First-principles data

intermetallic AgIn [C2/m] was studied in r2SCAN, where its cell volume per atom equals 21 Å3/atom. Within PBE, V6PtSi (vanadium platinum silicide) [Pm-3] ((001)-plane biaxial strain: -0.75%) is found to have a cell volume per atom of 13 Å3/atom.